First-principles data

| Crystal | Space group | Case | Method | Remark | Result | lab value |
|---|---|---|---|---|---|---|
| (010) monoclinic Sc$_2$MnNiO$_6$ surface | P2$_1$/c | 8.0 Å thick | GGA-PBEsol | not the ground state | maximum site-projected spin moment 2.543 μB | - |
| monoclinic WO3 | P21/c | Ir substituting for W (site 2 of 2), 1 in 8 | HSE | doubtful | theoretical largest eigenvalue gap in the neighborhood of the Fermi level 0.673 eV; cell spin magnetic moment 2.999 μB; maximum site-projected spin moment 1.413 μB | undoped WO3 (monoclinic, P21/c): band gap = 2.8 eV |
| rhombohedral CsAcSSe | R3m | - | LAK | - | theoretical band gap 3.21 eV | - |
| triclinic In$_4$Al$_3$P$_3$As$_4$ | P1 | Va$_{P}^{×}$ (site 3 of 3), calculated in a cell of 42 atoms | HSE | - | theoretical HOMO-LUMO gap 0.000 eV | - |
| rhombohedral LiMgH$_3$ | R$\bar{3}$ | Zn$_{Li}$, 1 out of 8 | GGA-PBEsol | - | substitutional energy 2.76 eV | - |
| Ag2CdSnTe2SSe | P1 | - | HSE | - | formation enthalpy -0.37 eV atom⁻¹ | - |
| Ti2CrCoPt2Al2 | P-4m2 | neutral Al-on-Cr antisite, 32-atom cell | r²SCAN | doubtful | mean density of states in a window of roughly ±0.4 eV centred on E$_F$ 0.322 states/eV per atom; degree of spin polarisation around E$_F$ 56.23 %; cell spin magnetic moment 6.789 μB; maximum site-projected spin moment 1.640 μB | - |
| tetragonal Cs$_2$NiCl$_5$ | I4mm | - | PBEsol+SOC | - | maximum site-projected spin moment 0.651 μB; largest absolute orbital contribution to an atom's magnetic moment 0.018 μB | - |